[r²SCAN] H interstitial in 4:2:3 (In:Ga:Zn) amorphous In-Ga-Zn oxide, charge -1, with H bonded to Zn at 1.67 Å, In at 1.97 Å, and 2.48 Å from the nearest O (remark: a learned potential made the glass; this method's wavenumbers just missed their lab check): highest harmonic wavenumber of H = 1375 cm-1, Bader charge of H = -0.42 e
[r²SCAN ΔSCF] TiN(001)/a-HfO2/TiN(001) MIM structure with 5.2 added oxygen atoms per nm², Hf atom (bonded to 6 O at 1.98 to 2.21 Å; 2.1 Å from the defect's centre; 5.4 Å into the amorphous HfO2 from the electrode's outer plane) at an O vacancy (4.2 Å into the amorphous HfO2 from the electrode's outer plane) in a stack (remark: atoms' shifts narrowly missed their lab check; one small model of the interface; the stack has a lower, rebuilt form; includes a wider rearrangement of the stack; the oxide's binding energies are probably too high): difference of the Hf 4f binding energy from that of gaseous HfF4 (the solid's counted from the Fermi level, and the gas's from the vacuum level) = -8.93 eV